At the r2SCAN+U level, the copper magnesium vanadium oxide Cu$_{3}$MgV$_{4}$O$_{14}$ (space group P1) (remark: the magnetic order is undecided) shows a net magnetic moment μ of 0.05 μB per atom.
According to r2SCAN meta-GGA, ordered TiIn$_{0.8}$Ga$_{0.2}$ (space group P4/mmm) has a crystallographic density D$_{x}$ of 6.93 g cm⁻³, an energy above the convex hull of competing phases of 15 meV/atom, a cohesive energy (E$_{coh}$) of 3.90 eV/atom and a density of states at the Fermi level of 0.52 per eV per atom.
At the the RPA on the bulk modulus (on r2SCAN's orbitals) level, Y2TeSe (space group R3m) shows a B$_{0}$ (RPA) of 73.9 GPa.
According to r2SCAN meta-GGA, a (11$\bar{2}$4)-oriented surface of SrCuBi intermetallic (space group P6$_{3}$/mmc) has an ionization potential of 3.55 eV.
At the r2SCAN meta-GGA level, the sodium mercury antimonide NaHgSb (space group P6$_{3}$mc) shows a crystallographic density D$_{x}$ of 7.30 g cm⁻³, an energy above the convex hull of competing phases of -36 meV/atom, a cohesive energy (E$_{coh}$) of 1.71 eV/atom and a density of states at the Fermi level of 0.04 per eV per atom.
At the HSE06 hybrid DFT level, Rb$_{2}$AlH$_{4}$F (space group P4/mmm) shows a theoretical E$_{g}$^dir of 3.59 eV.
At the r2SCAN meta-GGA level, a (010)-oriented surface of calcium palladium germanide Ca$_{2}$Pd$_{4}$Ge$_{3}$ (space group Cmce) shows a surface formation energy of 1.03 J m-2.
According to r2SCAN meta-GGA, the barium platinum hydride Ba$_{2}$PtH$_{6}$ (space group Cmce) has a net magnetic moment μ of 0.00 μB per atom.
According to HSE06 hybrid DFT, the potassium platinum telluride K$_{2}$PtTe$_{2}$ (space group Immm) has a theoretical E$_{g}$^dir of 2.18 eV.
At the r2SCAN meta-GGA level, Sr$_{3}$AsN(210) (space group Pm$\bar{3}$m) (remark: may be polar) shows a surface formation energy of 0.81 J m-2.
At the r2SCAN meta-GGA level, Cu$_{3}$Ga$_{3}$SiSe$_{8}$ (space group P$\bar{4}$) shows a net magnetic moment μ of 0.00 μB per atom.
At the r2SCAN meta-GGA level, the strontium nickel phosphide Sr$_{2}$Ni$_{8}$P (space group Amm2) shows a crystallographic density D$_{x}$ of 7.00 g cm⁻³, an energy above the convex hull of competing phases of 109 meV/atom, a cohesive energy (E$_{coh}$) of 4.20 eV/atom and a density of states at the Fermi level of 0.65 per eV per atom.